Calculated properties

According to PET-OMat-S (machine-learned potential), Mg (Fm-3m) has a Debye temperature (elastic) of 307.0 K. Experimentally, Mg (P63/mmc) has a Debye temperature of 400 K (low-temperature value).
At the DFT (PBEsol) level, tetragonal HfGeO4 (No. 113) shows a Debye temperature (elastic) of 568.7 K.